{"compound": "MgO", "space_group": "Fm-3m", "system": "vacancy of O, in its lowest form at each charge", "method": "HSE06", "remark": "not checked against measurements", "relaxation volume (charge +1, Fermi level at the valence band top) [Å³]": 2.6, "relaxation volume (charge +1, Fermi level at the conduction band bottom) [Å³]": 12.9}